Computed values

crystal & symmetry & case & functional & result \\
\hline
hexagonal Nb3 S4 & #176 & Pt_{Nb} defect, 1 out of 12 & rev-vdW-DF2 & density of electronic states g(E) within roughly 0.4 eV on either side of the Fermi level 0.403 states/eV per atom \\
B2 MnPd & Pm-3m & Pt substituting for Pd, 1 in 16 & r2SCAN & density of electronic states g(E) within roughly 0.4 eV on either side of the Fermi level 0.466 states/eV per atom; total magnetic moment per cell 0.000 μB; maximum local spin moment 4.176 μB \\
Ti2GaN & P63/mmc & Al substituting for Ga, 1 in 8 & PBEsol & density of electronic states g(E) within roughly 0.4 eV on either side of the Fermi level 0.427 states/eV per atom \\
orthorhombic Au5 In1 Pd6 & #71 & - & PBEsol & density of electronic states g(E) within roughly 0.4 eV on either side of the Fermi level 0.570 states/eV per atom; G_H 43.05 GPa; Young's modulus (Voigt–Reuss–Hill average) 119.6 GPa; VRH Poisson's ratio 0.389; longitudinal sound speed in the polycrystalline material 3.965 km s⁻¹; shear sound speed (polycrystalline) 1.688 km s⁻¹ \\